PBE+D3 run on Sr2ZnBi2 in Ibam, orthorhombic finished: DOS within ~0.2 eV of E_F = 0.100 states/eV per atom